Simulation summary

Within r2SCAN-D4//ωB97X-D3(BJ), gaseous ZrH3⁻ (triplet, anion of: zirconium trihydride) (remark: the singlet is spin-contaminated, so the true gap may differ much; a ground state's spin is unsure) is found to have a S–T gap E_singlet − E_triplet (without ZPVE) of 0.04 eV.
gaseous TaClBr⁻ (triplet, anion of: bromochlorotantalum) was studied in PBE0-D3(BJ)//ωB97X-D3(BJ) (remark: the singlet is spin-contaminated, so the true gap is probably about twice this; a ground state's spin is unsure), where its S–T gap E_singlet − E_triplet (without ZPVE) equals 0.20 eV.
Within PBE0-D3(BJ)//ωB97X-D3(BJ), gaseous GeMe⁻ (triplet, anion of: methylgermanium) (remark: the singlet is spin-contaminated, so the true gap is probably about twice this) is found to have a S–T gap E_singlet − E_triplet (without ZPVE) of 0.24 eV.
gaseous WOI⁺ (triplet, cation of: iodooxotungsten) was studied in ωB97M-V//ωB97X-D3(BJ) (remark: the singlet is spin-contaminated, so the true gap is probably about twice this), where its S–T gap E_singlet − E_triplet (without ZPVE) equals 0.29 eV.
gaseous MoO(NH2)⁻ (triplet, anion of: amidooxomolybdenum) was studied in ωB97M-V//ωB97X-D3(BJ) (remark: the singlet is spin-contaminated, so the true gap is probably about twice this), where its S–T gap E_singlet − E_triplet (without ZPVE) equals 0.38 eV.
gaseous Zr(NEt2)⁺ (triplet, rearranged, cation of: (diethylamido)zirconium) was studied in B2GP-PLYP-D3(BJ)//ωB97X-D3(BJ) (remark: the singlet is spin-contaminated, so the true gap is probably about twice this), where its S–T gap E_singlet − E_triplet (without ZPVE) equals 0.21 eV.
gaseous MoBr(CO)2⁺ (triplet, cation of: bromodicarbonylmolybdenum) was studied in PBE0-D3(BJ)//ωB97X-D3(BJ) (remark: the singlet is spin-contaminated, so the true gap is probably about twice this; a ground state's spin is unsure), where its S–T gap E_singlet − E_triplet (without ZPVE) equals 0.26 eV.
gaseous IrCp(CO) (name: carbonyl(cyclopentadienyl)iridium) was studied in PBE0-D3(BJ)//ωB97X-D3(BJ) (remark: the singlet is spin-contaminated, so the true gap may differ much; a ground state's spin is unsure), where its S–T gap E_singlet − E_triplet (without ZPVE) equals 0.08 eV.
gaseous TaO⁻ (triplet, anion of: tantalum monoxide) was studied in ωB97M-V//ωB97X-D3(BJ) (remark: the singlet is spin-contaminated, so the true gap is probably about twice this), where its S–T gap E_singlet − E_triplet (without ZPVE) equals 0.33 eV.
Within PBE0-D3(BJ)//ωB97X-D3(BJ), gaseous TaEt (name: ethyltantalum) (remark: the singlet is spin-contaminated, so the true gap is probably about twice this) is found to have a S–T gap E_singlet − E_triplet (without ZPVE) of 0.23 eV.
gaseous WOI⁻ (triplet, anion of: iodooxotungsten) was studied in B2GP-PLYP-D3(BJ)//ωB97X-D3(BJ) (remark: the singlet is spin-contaminated, so the true gap is probably about twice this; a ground state's spin is unsure), where its S–T gap E_singlet − E_triplet (without ZPVE) equals 0.27 eV.
gaseous ZrMeF (name: fluoro(methyl)zirconium) was studied in B2GP-PLYP-D3(BJ)//ωB97X-D3(BJ) (remark: the singlet is spin-contaminated, so the true gap may differ much; a ground state's spin is unsure), where its S–T gap E_singlet − E_triplet (without ZPVE) equals 0.08 eV.
gaseous OsI3⁺ (triplet, cation of: osmium triiodide) was studied in r2SCAN-D4//ωB97X-D3(BJ) (remark: the singlet is spin-contaminated, so the true gap is probably about twice this), where its S–T gap E_singlet − E_triplet (without ZPVE) equals 0.27 eV.
Within B2GP-PLYP-D3(BJ)//ωB97X-D3(BJ), gaseous FeF(CO)2⁻ (triplet, anion of: dicarbonylfluoroiron) (remark: the singlet is spin-contaminated, so the true gap may differ much) is found to have a S–T gap E_singlet − E_triplet (without ZPVE) of 0.66 eV.
gaseous NiCp(OH) (name: (cyclopentadienyl)(hydroxo)nickel) was studied in PBE0-D3(BJ)//ωB97X-D3(BJ) (remark: the singlet is spin-contaminated, so the true gap is probably about twice this), where its S–T gap E_singlet − E_triplet (without ZPVE) equals 0.46 eV.
Within r2SCAN-D4//ωB97X-D3(BJ), gaseous Nb(NEt2)3 (name: tris(diethylamido)niobium) (remark: the singlet is spin-contaminated, so the true gap may differ much) is found to have a S–T gap E_singlet − E_triplet (without ZPVE) of 0.25 eV.